Computed values

formula & symmetry & functional & spectral width of the hyperbolic regime [eV] & mean ε2 over 800–2500 nm (interband only, no Drude term) \\
\hline
CaYPt4In2 & P-6m2, #187 & r2SCAN & 0.00 & 41 \\
Lu2Pd2In & P4/mbm, #127 & r2SCAN & 0.00 & 44 \\
SrAuIn2 & Cmcm, #63 & r2SCAN & 0.00 & 34 \\
BaCu5Ga2 & Immm, #71 & r2SCAN & 0.00 & 45 \\